DFT results

Ag_{Ir} (12-fold site) in Y₂HfIr₃ (space group P4/mmm) (substituted fraction x = 1/27) was studied in PET-OMat-S (machine-learned potential), where its substitution energy equals 0.92 eV. Within HSE06 hybrid DFT, Ni_{Pd} in PdAuAgIn (space group I-4m2) (substituted fraction x = 1/8) is found to have a substitution energy of 1.24 eV.